First-principles data

Task: estimate the r²SCAN on HSE06 geometries result for V_O in theta-alumina (space group C2/m) (charge -1, spin 1/2, on the O site with 3 Al at a mean 1.79 Å, about Cs symmetry, nucleus: Al with 5 O at 1.89 to 2.07 Å, with the most spin) (remark: the isotropic part lacks core polarization).
Answer: isotropic ²⁷Al HFCC 787 MHz and ²⁷Al anisotropic hyperfine constant b (A∥ = a + 2b) 21.8 MHz

Task: estimate the DD-PBE0 on HSE06 geometries result for Mg_Al in aluminum nitride (AlN) (charge 0, spin 1/2, about C3v symmetry, nucleus: Al with 4 N at 1.89 to 1.90 Å, 4.24 Å from the atom with the most spin, mean of 6 alike) (remark: the isotropic part lacks core polarization).
Answer: isotropic ²⁷Al HFCC -1.10 MHz and ²⁷Al anisotropic hyperfine constant b (A∥ = a + 2b) 0.51 MHz